Compound & Space group & Case & Theory & Mean distance from Si to its 5 nearest neighbours [Å] \\
\hline
Mg₂YSiGe & Cmmm, no. 65 & 1 + 1 superlattice & DFT-r2SCAN & 2.640 \\